Calculated properties

We ran DD-r²SCAN on Sc on Ga's site next to a vacancy of N in wurtzite GaN (P63mc) (net spin 1 μB at charge +2 and 0 μB at charge +1) and found that its transition level above valence band (+2/+1) is 0.66 eV and its transition level below conduction band (+2/+1) is 3.03 eV. We ran r²SCAN+rVV10 on the W vacancy in free-standing monolayer 2H-WSe₂ under 2% biaxial tensile strain (remark: such values missed their lab check) and found that its transition level above valence band (+1/0) is -0.06 eV, its transition level below conduction band (+1/0) is 1.51 eV, its transition level relative to the vacuum level (+1/0) is -5.49 eV, its transition level above valence band (0/-1) is 0.92 eV, its transition level below conduction band (0/-1) is 0.53 eV and its transition level relative to the vacuum level (0/-1) is -4.52 eV. When Cu on Hf's site in HfZrO4 (Pc) (net spin 2 μB at charge -1 and 1 μB at charge -2) is calculated with r2SCAN meta-GGA (remark: this method missed its lab check), the transition level above valence band (-1/-2) is 1.25 eV and the transition level below conduction band (-1/-2) is 3.22 eV. When a vacancy on an inner site of S in free-standing monolayer TiS3 is calculated with HSE06 hybrid DFT (remark: a shallow level, mostly set by the cell's size; depends on the cell's size; the same atoms are lower as another defect; such values missed their lab check), the transition level above valence band (+1/0) is 0.79 eV, the transition level below conduction band (+1/0) is 0.30 eV and the transition level relative to the vacuum level (+1/0) is -4.97 eV. We ran G0W0 from r²SCAN + r²SCAN relaxation energies on gold at an interstitial site (Auᵢ) in Hf1 O2 (Pca2₁) (remark: a lower state may be missing; spin-orbit coupling matters here, and is left out; less sure for a partly filled d or f shell; the carriers may be the host's own; the host's gap may be too narrow; not converged with the cell's size; not checked against measurements) and found that its transition level above valence band (+3/+1) is 1.52 eV and its transition level above valence band (+1/-1) is 3.45 eV. When the carbon–lithium complex (C(N)–Li(Al)) in wurtzite AlN (in its lowest form at each charge) is calculated with r2SCAN meta-GGA (remark: not checked against measurements), the transition level above valence band (-1/-2) is 1.76 eV, the pressure coefficient of the transition level's height above the valence band (-1/-2) is 8 meV/GPa and the pressure coefficient of the transition level's depth below the conduction band (-1/-2) is 34 meV/GPa. We ran DD-RSH-CAM on zinc replacing yttrium (Zn(Y)) in rhombohedral YOF (R3̄m) (remark: the host's gap may be too wide; this method missed its lab check) and found that its transition level above valence band (+1/-1) is 2.81 eV and its transition level below conduction band (+1/-1) is 5.71 eV. When osmium replacing silicon (Os(Si)) in alpha-quartz SiO₂ (P3₂21) (net spin 0 μB at charge 0 and 1 μB at charge -1, in a metastable form at charge -1) is calculated with r2SCAN meta-GGA (remark: the spin is unsure; a lower electronic state was found; this method missed its lab check), the transition level above valence band (0/-1) is 4.33 eV and the transition level below conduction band (0/-1) is 2.27 eV.